First-principles data

## underdense amorphous InGaZnO4 of density 5.24 g/cm³, O atom (bonded to 2 In, 1 Ga and 1 Zn; 2.59 Å from the defect) at an O vacancy holding two H (charge +2; as one H on metal and a hydroxyl; the missing O was bonded to 2 In and 2 Zn; nearest metals In at 2.0 Å, In at 2.2 Å, Zn at 2.2 Å, Zn at 2.3 Å and Ga at 3.4 Å)
DFT-r2SCAN results
remark: such values missed their lab check; a learned potential made the glass
¹⁷O QCC (C_Q): 2.43 MHz
electric-field-gradient (EFG) asymmetry η: 0.55